Si (P6$_3$/mmc, #194), hexagonal-diamond structure, in shear on (0001) along [1-100], other stresses relaxed; r2SCAN; interatomic distance of the Si-Si neighbours stretched most by the load at 0% strain in shear: 2.351 Å; interatomic distance of the Si-Si neighbours stretched most by the load at 1.4% strain in shear: 2.355 Å; interatomic distance of the Si-Si neighbours stretched most by the load at 3.5% strain in shear: 2.362 Å; interatomic distance of the Si-Si neighbours stretched most by the load at 7% strain in shear: 2.373 Å; interatomic distance of the Si-Si neighbours stretched most by the load at 10.5% strain in shear: 2.385 Å; interatomic distance of the Si-Si neighbours stretched most by the load at 14% strain in shear: 2.399 Å